## Sr<sub>2</sub>Pt<sub>4</sub>Ga<sub>3</sub>Si (space group #115)
r²SCAN results
density of states at the Fermi energy including spin-orbit interaction: 0.55 per eV per atom

## Hf2Co3Zn (space group R-3m)
r²SCAN results
density of states at the Fermi energy including spin-orbit interaction: 0.79 per eV per atom
atomization energy per atom with SOC: 4.81 eV atom⁻¹